DFT results

| formula | space group | case | theory | E_surf [J/m^2] |
|---|---|---|---|---|
| Cu2CaBaSi2(11-20) surface | P-3m1 | 6.1-Å-thick slab | DFT-PBEsol | 1.04 |